## gas-phase reaction TaCl4(OiPr) → TaCl4(OH) + propene
CCSD(T)//PBE0-D3(BJ) results
remark: not checked against measurements
enthalpy of activation at 298 K (one step): 156.0 kJ/mol

## gas-phase reaction Al(iPr)3 + H2O → Al(iPr)2(OH) + C3H8
r2SCAN-D4//PBE0-D3(BJ) results
remark: not checked against measurements; the reactants first form a complex; the barrier from the reactants' complex may be much higher
ΔH‡ (298 K), one step, relative to separated reactants: -40.3 kJ/mol

## gas-phase reaction TiCl4 + H2 → TiHCl3 + HCl
CCSD(T)//PBE0-D3(BJ) results
remark: not checked against measurements
ΔH‡ (298 K), one step, relative to separated reactants: 173.2 kJ/mol

## the gas-phase silylation Nb(CH3)3Cl2 + Si2H6 → Nb(SiH3)(CH3)3Cl + SiH3Cl
PW6B95-D3(BJ)//ωB97X-D3(BJ) results
remark: not checked against measurements
enthalpy of activation at 298 K (singlet pathway, from separated reactants): 144.8 kJ/mol

## gas-phase reaction SiCl3OCH(CH2N(CH3)2)(CH3) → CH3CHCHN(CH3)CH3 + SiCl3OH
rev-vdW-DF2//PBE0-D3(BJ) results
remark: the same calculation in ωB97M-V missed its lab check on main-group barriers
activation enthalpy at 298 K (one step): 196.2 kJ/mol

## gas-phase silylation reaction SnCl₄ + SiH₄ → Sn(SiH₃)Cl₃ + HCl
PW6B95-D3(BJ)//ωB97X-D3(BJ) results
remark: not checked against measurements
enthalpy of activation at 298 K (singlet pathway, from separated reactants): 188.9 kJ/mol

## gas-phase reaction SiMe3(NHEt) → SiMe3(NH2) + C2H4
CCSD(T)//PBE0-D3(BJ) results
remark: not checked against measurements
enthalpy of activation at 298 K (one step): 287.0 kJ/mol

## the gas-phase protolysis SiH2Cl2 + CH3CH(CH3)OH → SiHCl2OCH(CH3)2 + H2
CCSD(T)//ωB97X-D3(BJ) results
remark: the same calculation in ωB97M-V missed its lab check on activation energies
enthalpy of activation at 298 K (singlet pathway, from separated reactants): 110.3 kJ/mol

## gas-phase reaction InH2(OEt) → InH + EtOH
PBE0-D3(BJ) results
remark: not checked against measurements
enthalpy of activation at 298 K (one step): 169.9 kJ/mol
Δ‡S (one step, 298 K, 1 bar): 1 J/(mol K)

## gas-phase reaction HfCpCl3 + cyclo[CH2SiH2CH2SiH2] → Hf(CH2SiH2CH2SiH2Cl)CpCl2, second reactant: a molecular model of a carbosilane ring of two Si; surface modeled: a low-k organosilicate
PW6B95-D3(BJ)//ωB97X-D3(BJ) results
remark: not checked against measurements; another of the model's groups binds in the highest saddle, which may lie too low
enthalpy of activation at 298 K (singlet pathway, from separated reactants): 101.7 kJ/mol

## Ir(CH₂CHCH₂)(CO)₂ + SiH₂Cl₂ → IrH(CH₂CHCH₂)(SiHCl₂)(CO)₂ (gas phase, oxidative addition)
PW6B95-D3(BJ)//ωB97X-D3(BJ) results
remark: the same calculation in ωB97M-V missed its lab check on activation energies
enthalpy of activation at 298 K (singlet pathway, from separated reactants): -2.8 kJ/mol

## TiCl₃ + CH₃Cl abstraction channel of the gas-phase TiCl₄ + CH₃ reaction
PBE0-D3(BJ)//ωB97X-D3(BJ) results
remark: the same calculation in ωB97M-V missed its lab check on activation energies
activation enthalpy ΔH‡ at 298 K for the doublet pathway from isolated reactants: 28.0 kJ/mol